| formula | symmetry | theory | result |
|---|---|---|---|
| Y<sub>4</sub>PS<sub>3</sub> | No. 139 | r2SCAN meta-GGA | volume-normalised absorption cross-section of a small spherical particle in water over 400–700 nm 43 μm²/μm³; volume-normalised absorption cross-section of a small spherical particle in water over 700–1350 nm 5.1 μm²/μm³ |
| Ba<sub>6</sub>RhPd<sub>2</sub> | No. 58 | r2SCAN meta-GGA | E<sub>form</sub> -0.37 eV/atom |
| Hf<sub>2</sub>MnCo | No. 225 | r2SCAN meta-GGA | R(450 nm) 49 %; R(550 nm) 48 %; R(633 nm) 49 %; R(650 nm) 49 % |
| Ca<sub>4</sub>Ni<sub>2</sub>RhC<sub>5</sub> | No. 12 | r2SCAN meta-GGA | R(450 nm) 35 %; R(550 nm) 39 %; R(633 nm) 40 %; R(650 nm) 40 % |